Computed values

[r²SCAN] CsBa2SiO4F in I4/mcm: ε∞ (r2SCAN) = 3.15
[r²SCAN] ordered Ge0.5Si0.5As in Pm: ε∞ (r2SCAN) = 5.08
[r²SCAN] BiAsO3 in P-1: ε∞ (r2SCAN) = 5.09
[r²SCAN] CaPbSe2 in R-3m: ε∞ (r2SCAN) = 7.76
[r²SCAN] In3Ga4AlSe12S8 in P1: ε∞ (r2SCAN) = 7.49
[r²SCAN] Mg2AlNbO6 in R3: ε∞ (r2SCAN) = 3.74
[r²SCAN] silver tricyanomethanide (AgC4N3) in Ima2: ε∞ (r2SCAN) = 3.38
[r²SCAN] K4Ag2InAlAs4 in I222: ε∞ (r2SCAN) = 8.02
[r²SCAN] CsNaCaI3Br in Pmc21: ε∞ (r2SCAN) = 3.13
[r²SCAN] HgAsP3 in P3m1: ε∞ (r2SCAN) = 12.72
[r²SCAN] KSnSb in P63mc: ε∞ (r2SCAN) = 9.82
[r²SCAN] InSi2P in P21: ε∞ (r2SCAN) = 12.26
[r²SCAN] Ba8Hf7TiO24 in Pm-3m: ε∞ (r2SCAN) = 4.50
[r²SCAN] rhodium(III) oxide (Rh2O3) in R-3c: ε∞ (r2SCAN) = 14.20
[r²SCAN] TiSnO4 in Cmmm: ε∞ (r2SCAN) = 5.24
[r²SCAN] ordered Sn0.25Ge0.25Si0.5 in I-42d: ε∞ (r2SCAN) = 14.19